First-principles data

According to PBEsol, Pb4SnZnTe6 (space group P1, triclinic) has a lattice constant a of 4.480 Å, a lattice constant b of 9.131 Å and a lattice constant c of 9.936 Å.
At the r2SCAN level, Ba3Sn2O7 (space group Cmmm, orthorhombic) shows a lattice constant a of 4.162 Å, a lattice constant b of 22.30 Å and a lattice constant c of 4.072 Å.
At the PBEsol level, Sm substituting for Gd (9-fold site) in Gd2SiO5 (space group P21/c) (1 in 8) shows a lattice constant a of 9.120 Å, a lattice constant b of 7.013 Å, a lattice constant c of 6.721 Å, a mean distance from the doped site to its 9 nearest neighbours of 2.489 Å and a change in volume per atom of 0.338 %.
At the PBEsol level, tin substituting for indium in cubic Sc3In (site fraction 1/8) shows a lattice constant a of 4.459 Å, a mean distance from the doped site to its 12 nearest neighbours of 3.142 Å and a change in volume per atom of -0.198 %.
According to r2SCAN, arsenic substituting for lead in PtPb2 (space group I4/mcm, tetragonal) (site fraction 1/16) has a lattice constant a of 6.964 Å, a lattice constant c of 5.816 Å, a mean distance from the doped site to its 15 nearest neighbours of 3.371 Å and a change in volume per atom of -1.438 %.
According to r2SCAN, Au substituting for Ru in RuRhPt2Al4 (space group P4mm) (1 in 4) has a lattice constant a of 3.094 Å, a lattice constant c of 11.64 Å, a mean distance from the doped site to its 8 nearest neighbours of 2.687 Å and a change in volume per atom of 1.204 %.
At the r2SCAN level, W substituting for Sb in Li3SbS4 (space group I-42m) (1 in 8) shows a lattice constant a of 5.647 Å, a lattice constant c of 10.91 Å, a mean distance from the doped site to its 4 nearest neighbours of 2.239 Å and a change in volume per atom of -0.231 %.
At the r2SCAN level, Se substituting for V in scheelite-type ScVO4 (space group I41/a) (1 in 8) shows a lattice constant a of 4.857 Å, a lattice constant c of 10.64 Å, a mean distance from the doped site to its 4 nearest neighbours of 1.653 Å and a change in volume per atom of 0.415 %.
According to r2SCAN, P substituting for Cu (site 2 of 2) in Cu2ZnGeTe4 (space group I-4) (25% P) has a lattice constant a of 6.370 Å, a lattice constant c of 10.71 Å, a mean distance from the doped site to its 4 nearest neighbours of 2.678 Å and a change in volume per atom of -0.527 %.
At the PBEsol level, TaRuPd2 (space group P4/mmm, tetragonal) shows a lattice constant a of 3.812 Å and a lattice constant c of 4.035 Å.
At the r2SCAN level, tin substituting for aluminum (site 2 of 6) in Al6PAs3Sb2 (space group Pm, monoclinic) (16.7% Sn substitution) shows a lattice constant a of 7.091 Å, a lattice constant b of 4.171 Å, a lattice constant c of 10.40 Å, a mean distance from the doped site to its 4 nearest neighbours of 2.710 Å and a change in volume per atom of 4.499 %.
According to r2SCAN, rubidium substituting for barium in BaNi3Ga2 (space group P-1, triclinic) (site fraction 1/4) has a lattice constant a of 4.200 Å, a lattice constant b of 7.768 Å, a mean distance from the doped site to its 16 nearest neighbours of 3.643 Å and a change in volume per atom of 1.301 %.
At the PBEsol level, BaCa2Zn2Ga2 (space group R-3m, rhombohedral) shows a lattice constant a of 4.546 Å and a lattice constant c of 30.45 Å.
At the r2SCAN level, gallium substituting for aluminum in Sr3Al2As4 (space group C2/c, monoclinic) (site fraction 1/8) shows a lattice constant a of 13.55 Å, a lattice constant b of 10.48 Å, a lattice constant c of 6.845 Å, a mean distance from the doped site to its 4 nearest neighbours of 2.512 Å and a change in volume per atom of 0.027 %.
At the r2SCAN level, As substituting for Sn in CaYSn2 (space group P4/mmm) (1 in 16) shows a lattice constant a of 3.529 Å, a lattice constant c of 8.727 Å, a mean distance from the doped site to its 12 nearest neighbours of 3.369 Å and a change in volume per atom of -0.477 %.
According to r2SCAN, Cd substituting for In (site 3 of 3) in InAlPSb (space group Pmm2) (1 in 6) has a lattice constant a of 4.231 Å, a lattice constant b of 4.167 Å, a lattice constant c of 18.43 Å, a mean distance from the doped site to its 4 nearest neighbours of 2.683 Å and a change in volume per atom of -0.494 %.
At the r2SCAN level, Sr9YAg4Zn2 (space group Cm, monoclinic) (mid pair) shows a lattice constant a of 15.60 Å, a lattice constant b of 11.94 Å, a lattice constant c of 11.94 Å and a shortest distance between the two Y atoms of 4.154 Å.
At the r2SCAN level, Ba2NiP (space group R3m, rhombohedral) shows a lattice constant a of 4.181 Å and a lattice constant c of 26.16 Å.
According to rVV10, Ge2Te (space group P2_1/m, monoclinic) has a lattice constant a of 4.230 Å, a lattice constant b of 4.098 Å, a lattice constant c of 10.33 Å, a density of 5.170 g/cm³, a mean distance to the nearest neighbour of 2.581 Å and a mean distance from Ge to its 4 nearest neighbours of 2.573 Å.
At the r2SCAN level, S substituting for As (site 1 of 2) in In4P2AsSb (space group Amm2) (25% S) shows a lattice constant a of 4.342 Å, a lattice constant b of 8.657 Å, a lattice constant c of 24.47 Å, a mean distance from the doped site to its 4 nearest neighbours of 2.672 Å and a change in volume per atom of 0.500 %.
At the r²SCAN+D3(BJ) level, bismuth substituting for selenium (site 3 of 3) in In4Se3S (space group P6_3mc, hexagonal) (site fraction 1/18) shows a lattice constant a of 3.992 Å, a lattice constant c of 33.71 Å, a mean distance from the doped site to its 3 nearest neighbours of 2.888 Å and a change in volume per atom of 0.951 %.
At the r2SCAN level, copper substituting for nickel (next to 4 Mn and 8 Ni) in MnNi6Ga (space group P4/mmm, tetragonal) (site fraction 1/24) shows a lattice constant a of 3.566 Å, a lattice constant c of 7.018 Å, a mean distance from the doped site to its 12 nearest neighbours of 2.524 Å and a change in volume per atom of 0.322 %.
According to r2SCAN, silver substituting for indium in Rh2InSi (space group P4/mmm, tetragonal) (site fraction 1/8) has a lattice constant a of 2.889 Å, a lattice constant c of 6.982 Å, a mean distance from the doped site to its 12 nearest neighbours of 2.895 Å and a change in volume per atom of -0.587 %.
At the r²SCAN+D3(BJ) level, HfSeTe (space group P2_1/m, monoclinic) shows a lattice constant a of 6.625 Å, a lattice constant b of 3.863 Å, a lattice constant c of 6.677 Å, a density of 7.487 g/cm³, a mean distance to the nearest neighbour of 2.729 Å and a β of the conventional cell of 91.90 °.
According to r2SCAN, Si substituting for In in InAl4P5 (space group Cm) (1 in 5) has a lattice constant a of 12.97 Å, a lattice constant b of 3.909 Å, a lattice constant c of 9.583 Å, a mean distance from the doped site to its 4 nearest neighbours of 2.292 Å and a change in volume per atom of -1.548 %.
At the r2SCAN level, mercury substituting for indium (site 3 of 3) in In3AlAs2Sb2 (space group Pm, monoclinic) (site fraction 1/12) shows a lattice constant a of 7.650 Å, a lattice constant b of 4.383 Å, a lattice constant c of 7.654 Å, a mean distance from the doped site to its 4 nearest neighbours of 2.709 Å and a change in volume per atom of -0.385 %.
At the PBEsol level, CdZn3S2Te2 (space group Cm, monoclinic) shows a lattice constant a of 28.04 Å, a lattice constant b of 4.100 Å and a lattice constant c of 7.136 Å.
According to PBEsol, O substituting for F (2-fold site) in LiTl4F5 (space group I4/m) (1 in 15) has a lattice constant a of 9.227 Å, a lattice constant c of 4.006 Å, a mean distance from the doped site to its 2 nearest neighbours of 2.073 Å and a change in volume per atom of -3.682 %.
According to r²SCAN+D3(BJ), Ta2Sn3SSe9 (space group P3m1) has a lattice constant a of 3.680 Å and a lattice constant c of 30.95 Å.
At the PBEsol level, erbium substituting for indium in delafossite copper indium oxide (site fraction 1/7) shows a lattice constant a of 3.338 Å, a lattice constant c of 17.20 Å, a mean distance from the doped site to its 6 nearest neighbours of 2.258 Å and a change in volume per atom of 1.478 %.
At the r2SCAN level, indium substituting for iron in LiFeMoO4Cl (space group P2_1/m, monoclinic) (site fraction 1/4) shows a lattice constant a of 5.081 Å, a lattice constant b of 6.926 Å, a lattice constant c of 7.027 Å, a mean distance from the doped site to its 4 nearest neighbours of 2.128 Å and a change in volume per atom of 1.754 %.
At the r2SCAN level, Pt2NiCu2Al7 (space group Cm, monoclinic) shows a lattice constant a of 7.055 Å, a lattice constant b of 4.073 Å and a lattice constant c of 13.59 Å.